| crystal | system | functional | remark | result |
|---|---|---|---|---|
| amorphous phase of In-Ga-Zn-O with 3:1:1 cation stoichiometry | O atom (neighbours Ga at 1.91 Å (which has 4 O), In at 2.16 Å (5 O), In at 2.18 Å (6 O), In at 2.33 Å (6 O); 2.5 Å from the defect) at an O vacancy (charge 0; the missing O was bonded to 3 In and 1 Ga; nearest metals In at 2.1 Å, In at 2.1 Å, Ga at 2.2 Å, In at 2.4 Å and In at 2.6 Å) | r²SCAN | such values missed their lab check; a learned potential made the glass; it may ionize in a larger cell | C_Q (e²qQ/h) of ¹⁷O 2.32 MHz; asymmetry parameter of the nuclear quadrupole interaction 0.47 |
| amorphous InGaZnO₄ (a-InGaZnO₄) | O atom (bonded to 4 In; 3.62 Å from the defect) at an O vacancy (charge 0; the missing O was bonded to 3 In and 1 Ga; nearest metals In at 1.9 Å, In at 2.0 Å, In at 2.5 Å, Ga at 2.5 Å and Ga at 2.9 Å) | LAK on r2SCAN geometries | such values missed their lab check; a learned potential made the glass | C_Q (e²qQ/h) of ¹⁷O -1.68 MHz |
| amorphous ternary oxide containing indium and gallium in a mole ratio of 1 to 2 | O atom (bonded to 3 Ga; 3.76 Å from the defect) at interstitial H (charge -1; as a hydroxyl; nearest metals Ga at 2.4 Å, In at 2.5 Å, In at 2.8 Å, Ga at 2.9 Å and Ga at 3.0 Å) | HSE06 on r2SCAN geometries | such values missed their lab check; a learned potential made the glass; it may ionize in a larger cell; metals trap two of the electrons, and in HSE06 such forms are almost never as stable as charge +1 | C_Q (e²qQ/h) of ¹⁷O 4.58 MHz |
| amorphous ternary oxide containing indium and gallium in a mole ratio of 1 to 1 | O atom (bonded to 2 In and 1 Ga at 1.89 to 2.14 Å), quenched, defect-free, sample ID 4 | LAK on r2SCAN geometries | such values missed their lab check; a learned potential made the glass | C_Q (e²qQ/h) of ¹⁷O 4.41 MHz |
| amorphous In-Ga-Zn oxide (In:Ga:Zn = 10:1:1) | O atom (bonded to 4 In; 3.42 Å from the defect) at interstitial H (charge -1; as H on metal; nearest metals In at 1.8 Å, In at 2.0 Å, Ga at 3.2 Å, In at 3.3 Å and Zn at 3.5 Å) | LAK on r2SCAN geometries | such values missed their lab check; a learned potential made the glass; usually not the lowest form at this charge | C_Q (e²qQ/h) of ¹⁷O 2.61 MHz |
| amorphous ternary oxide containing indium and gallium in a mole ratio of 3 to 1 | O atom (bonded to 3 In and 1 Ga; 3.02 Å from the defect) at an O vacancy holding one H (charge +1; as H on metal; the missing O was bonded to 3 In and 1 Ga; nearest metals In at 2.1 Å, In at 2.4 Å, In at 2.5 Å, Ga at 3.2 Å and Ga at 3.4 Å) | LAK on r2SCAN geometries | such values missed their lab check; a learned potential made the glass; includes a lasting rearrangement of the glass | C_Q (e²qQ/h) of ¹⁷O -2.81 MHz |
| amorphous Ga2O3 | O atom (bonded to 3 Ga at 1.85 to 1.96 Å) (the higher in coupling of 2 such), defect-free, quenched sample 2 | r2SCAN with semicore states | such values missed their lab check; a learned potential made the glass | C_Q (e²qQ/h) of ¹⁷O 5.20 MHz |
| amorphous phase of In-Ga-Zn-O with 2:1:1 cation stoichiometry | O atom (bonded to 1 In and 2 Ga; 2.78 Å from the defect) at an O vacancy (charge +2; the missing O was bonded to 3 In; nearest metals In at 2.2 Å, In at 2.5 Å, Ga at 2.7 Å, Zn at 2.7 Å and Zn at 2.8 Å) | HSE06 on r2SCAN geometries | such values missed their lab check; a learned potential made the glass; includes a lasting rearrangement of the glass | C_Q (e²qQ/h) of ¹⁷O 5.48 MHz |
| amorphous In-Ga oxide (In:Ga = 1:5) | O atom (neighbours Ga at 2.00 Å (which has 3 O), Ga at 2.04 Å (5 O), Ga at 2.05 Å (4 O), In at 2.21 Å (5 O); 2.58 Å from the defect) at an O vacancy holding one H (charge +1; as H on metal; the missing O was bonded to 3 Ga; nearest metals Ga at 2.0 Å, Ga at 2.2 Å, Ga at 2.7 Å, Ga at 3.0 Å and Ga at 3.3 Å) | HSE06 on r2SCAN geometries | such values missed their lab check; a learned potential made the glass; includes a lasting rearrangement of the glass | C_Q (e²qQ/h) of ¹⁷O -1.82 MHz; asymmetry parameter of the nuclear quadrupole interaction 0.56 |
| amorphous phase of In-Ga-Zn-O with 3:1:2 cation stoichiometry | O atom (bonded to 3 In and 1 Zn; 3.13 Å from the defect) at an O vacancy holding two H (charge +2; as one H on metal and a hydroxyl; the missing O was bonded to 2 In and 1 Ga; nearest metals In at 2.1 Å, In at 2.4 Å, Ga at 2.4 Å, Ga at 3.2 Å and Zn at 3.5 Å) | HSE06 on r2SCAN geometries | such values missed their lab check; a learned potential made the glass | C_Q (e²qQ/h) of ¹⁷O 3.81 MHz |
| amorphous phase of In-Ga-Zn-O with 1:4:1 cation stoichiometry | O atom (bonded to 1 In and 2 Ga; 3.47 Å from the defect) at an O vacancy holding two H (charge 0; as two H on metals; the missing O was bonded to 1 In and 2 Ga; nearest metals Ga at 2.1 Å, Ga at 2.4 Å, In at 2.5 Å, Ga at 2.9 Å and Ga at 3.3 Å) | HSE06 on r2SCAN geometries | such values missed their lab check; a learned potential made the glass | C_Q (e²qQ/h) of ¹⁷O 3.97 MHz |
| amorphous phase of In-Ga-Zn-O with 3:2:1 cation stoichiometry | O atom (bonded to 2 Ga and 1 Zn; 2.47 Å from the defect) at interstitial H (charge -1; as H on metal; nearest metals Ga at 1.8 Å, In at 2.0 Å, Zn at 2.4 Å, In at 2.5 Å and Ga at 2.8 Å) | LAK on r2SCAN geometries | such values missed their lab check; a learned potential made the glass; usually not the lowest form at this charge; includes a lasting rearrangement of the glass; the sign means little, as η is near 1 | C_Q (e²qQ/h) of ¹⁷O -3.53 MHz |
| amorphous phase of In-Ga-Zn-O with 1:3:2 cation stoichiometry | O atom (bonded to 4 Zn; 2.37 Å from the defect) at an O vacancy holding one H (charge -1; as H on metal; the missing O was bonded to 1 In, 1 Ga and 2 Zn; nearest metals Zn at 1.4 Å, Ga at 1.6 Å, Zn at 2.3 Å, In at 2.4 Å and Ga at 3.4 Å) | r²SCAN | such values missed their lab check; a learned potential made the glass; it may ionize in a larger cell; metals trap two of the electrons, and in HSE06 such forms are almost never as stable as charge +1; the sign means little, as η is near 1 | C_Q (e²qQ/h) of ¹⁷O 2.89 MHz; asymmetry parameter of the nuclear quadrupole interaction 0.99 |
| amorphous In-Ga-Zn oxide (In:Ga:Zn = 1:2:1) | O atom (bonded to 2 Ga and 1 Zn; 3.06 Å from the defect) at an O vacancy (charge 0; the missing O was bonded to 1 In, 1 Ga and 1 Zn; nearest metals Ga at 1.6 Å, Zn at 1.8 Å, In at 2.0 Å, Zn at 3.4 Å and Ga at 3.5 Å) | HSE06 on r2SCAN geometries | such values missed their lab check; a learned potential made the glass | C_Q (e²qQ/h) of ¹⁷O 5.36 MHz |
| amorphous phase of In-Ga-Zn-O with 4:1:1 cation stoichiometry | O atom (bonded to 3 In and 1 Zn; 2.45 Å from the defect) at interstitial H (charge -1; as a hydroxyl; nearest metals Zn at 2.2 Å, In at 2.4 Å, In at 2.6 Å, Ga at 2.7 Å and Zn at 3.2 Å) | HSE06 on r2SCAN geometries | such values missed their lab check; a learned potential made the glass; the structure isn't a minimum in HSE06; metals trap two of the electrons, and in HSE06 such forms are almost never as stable as charge +1; includes a lasting rearrangement of the glass | C_Q (e²qQ/h) of ¹⁷O -1.72 MHz |
| amorphous In-Ga-Zn oxide (In:Ga:Zn = 1:1:4) | O atom (bonded to 2 In and 1 Ga; 3.20 Å from the defect) at an O vacancy (charge 0; the missing O was bonded to 2 In and 2 Zn; nearest metals In at 1.8 Å, In at 2.2 Å, Zn at 2.4 Å, Zn at 3.0 Å and Zn at 3.4 Å) | r²SCAN | such values missed their lab check; a learned potential made the glass; it may ionize in a larger cell | C_Q (e²qQ/h) of ¹⁷O 4.56 MHz; asymmetry parameter of the nuclear quadrupole interaction 0.37 |